- WIr, (110) film, about 8 Å thick, with Pt for the outermost Ir: LDA vacuum work function 4.9 eV
- Ta2Ru3IrAl2 (#99), (110) facet, 4.3 Å film: HISS vacuum work function 4.8 eV
- PtAu3In2 (#12), (100) facet, 19.0 Å film: HISS vacuum work function 4.5 eV
- TiCrMnAl (#216), (110) facet, 4.2 Å film: PBEsol vacuum work function 4.4 eV
- Ni2PTe2 (P63/mmc), sheet, 3 layers: r2SCAN+rVV10 vacuum work function 4.5 eV
- Ni2Se3 (#167), (10-11) facet, 5.0 Å film: PBEsol vacuum work function 5.2 eV
- ZrNi2Ga, film with its surfaces parallel to the (110) planes, about 8 Å thick, with In for the outermost Ga: HSE03 vacuum work function 3.9 eV
- Ru, (10-11) facet, 10.2 Å film: HSE06 vacuum work function 5.0 eV; vs lab value: Ru (P63/mmc): work function 4.73 eV (contact potential difference)
- Ru2Co3, (001) film, about 13 Å thick ({110} on the underlying cubic axes): r2SCAN (remark: doubtful) vacuum work function 4.4 eV
- L10 AuCu (P4/mmm), (101) surface, 19.9 Å film: HSE06 (remark: doubtful) vacuum work function 4.9 eV
- BaSrCuGe, film with its surfaces parallel to the (11-20) planes, about 9 Å thick (on the ordered crystal's own axes), with La for the outermost Ba: LDA (remark: doubtful) vacuum work function 3.2 eV
- IrPTe (#31), (010) facet, 4.9 Å film: sX-LDA (remark: doubtful) vacuum work function 5.1 eV